Calculated properties

Task: estimate the BEEF-vdW result for Cu4 Mn1 Sc5 (P4/mmm).
Answer: magnetic moment per atom 0.27 μ_B/atom

Task: estimate the PBEsol result for a Co3 Rh2 Ru2(11-20) slab (R3m) (thickness t = 6.5 Å).
Answer: average DOS within approximately ±0.2 eV of the Fermi level 1.284 states/eV per atom, spin polarization around the Fermi energy -23.40 % and maximum site-projected spin moment 1.968 Bohr magnetons

Task: estimate the PBEsol result for IrRh5Pt4 (P4/mmm).
Answer: heat of formation -0.02 eV atom⁻¹

Q: What does GAM give for Pd substituting for Au (8-fold site) in Ca2Au3Zn4Sn (C222) (1 in 9) (remark: doubtful: it includes the strain energy of another functional's geometry)?
A: The substitutional energy is -0.59 eV.

Q: What does MACE-MPA-0 (machine-learned potential) give for the Te(S)× defect in ordered CdS0.25Se0.5Te0.25 (Amm2) (pure-element reservoirs, 32-atom supercell)?
A: The ΔE_f is 0.22 eV.

Task: estimate the HSE12 result for an ordered In0.25Ga0.25Al0.5P(100) slab (I-42m) (thickness t = 8.4 Å).
Answer: calculated smallest valence-to-conduction band gap at the same k-point 1.998 eV

Task: estimate the PBEsol+D3(BJ) result for a Cd2 Mg1 S1 Te2(010) slab (Cm) (thickness t = 4.4 Å) (remark: doubtful: it includes the strain energy of another functional's geometry).
Answer: specific surface energy 0.52 J/m^2

Task: estimate the SCAN+rVV10 result for a Br4 Cl2 Cs2 Po1(101) slab (I4/mmm) (thickness t = 18.8 Å).
Answer: calculated smallest valence-to-conduction band gap at the same k-point 3.064 eV